compound & system & theory & remark & result \\
\hline
NO* + * → N* + O* on Rh(211), with * a surface site & - & r2SCAN+rVV10//rev-vdW-DF2 & the same calculation in rev-vdW-DF2 missed its lab check; the slab's lower magnetic state isn't used & forward activation barrier from the adsorbed reactant 0.46 eV \\
Br–H bond scission of HBr* to Br* + H* over the Al termination of Al$_3$Ta(110) & - & RPBE//rev-vdW-DF2 & - & forward activation barrier from the adsorbed reactant 0.17 eV; E$_a$,app (from the gas-phase reactant) 0.14 eV \\
the reaction CCCC* → 2 C2* on Al/Co-terminated CoAl(110) & - & rev-vdW-DF2 & this method missed its lab check & forward activation barrier from the adsorbed reactant 1.62 eV \\
surface decomposition of SiF$_2$I* to SiF$_2$* + I* on the Si termination of CoSi$_2$(111) & - & optB88-vdW//rev-vdW-DF2 & the same calculation in rev-vdW-DF2 missed its lab check & forward activation barrier from the adsorbed reactant 0.11 eV \\
reaction Ru(tmm)(CO)2* → Ru(CO)2* + tmm* on Al-terminated RuAl(100) & tmm: trimethylenemethane & optB88-vdW//rev-vdW-DF2 & the same calculation in rev-vdW-DF2 missed its lab check; a bond is so stretched that an adsorbate may be little more than its pieces & forward activation barrier from the adsorbed reactant 0.32 eV \\
the reaction HCOO* → HCO* + O* on Mo(110) & - & r2SCAN+rVV10//rev-vdW-DF2 & the same calculation in rev-vdW-DF2 missed its lab check & forward activation barrier from the adsorbed reactant 0.26 eV \\
surface reaction Ti(NH$_2$)Cl$_3$(ads) → Ti(HCl)(NH)Cl$_2$(ads) on TiN(100) with N/Ti termination & - & r2SCAN+rVV10//rev-vdW-DF2 & the same calculation in rev-vdW-DF2 missed its lab check & forward activation barrier from the adsorbed reactant 2.97 eV \\
cyclo[CH$_2$CH$_2$CH$_2$CH$_2$CH$_2$CH]* → cyclo[CH$_2$CH$_2$CH$_2$CH$_2$CHCH]* + H* on the Al-terminated (110) surface of Al$_3$Ti & - & r2SCAN+rVV10//rev-vdW-DF2 & the same calculation in rev-vdW-DF2 missed its lab check & forward activation barrier from the adsorbed reactant 1.27 eV \\